Calculated properties

According to r²SCAN, HoNdO₄SiTe in Pbcm has a bulk modulus B_0 of 124 GPa.

At the r²SCAN level, Co2GaGe in Fm-3m shows a bulk modulus B_0 of 183 GPa.